r2SCAN+rVV10 run on tetragonal BaAg2SiSe4 in I-42m finished: formation energy from the elements = -0.92 eV atom⁻¹